When the (001) surface of elemental selenium in Cmcm (11.3 Å film) is calculated with PBEsol, the average distance from each atom to its closest neighbor is 2.403 Å, the distance between the top and bottom atomic planes of the slab is 9.303 Å and the shortest interatomic distance is 2.403 Å.